Computed values

| formula | method | remark | activation barrier with respect to the separately adsorbed reactants [eV] |
|---|---|---|---|
| reaction Mo(N(CH3)2)4(NH2)* + H* → Mo(N(CH3)2)3(NH2)* + HN(CH3)2* on Mo/N-terminated β-Mo2N(001) | r2SCAN+rVV10//rev-vdW-DF2 | the same calculation in rev-vdW-DF2 missed its lab check; may include the slab's own magnetism | 1.22 |